Simulation summary

Crystal  Space group  Method  Magnetization M [μB/atom]
InAl7N8  Cm  r2SCAN meta-GGA  0.0